According to HSE06 on r²SCAN geometries, an O atom (bonded to 3 In and 1 Zn; 3.93 Å from the defect) at an O vacancy holding two H (charge +2; as one H on metal and a hydroxyl; the missing O was bonded to 2 Ga and 1 Zn; nearest metals Ga at 1.8 Å, Ga at 1.9 Å, Zn at 2.5 Å, Zn at 3.9 Å and Ga at 3.9 Å) in amorphous InGaZnO4 (remark: such values missed their lab check; a learned potential made the glass) has a ¹⁷O quadrupole coupling C_Q (eQV_zz/h) of -2.44 MHz.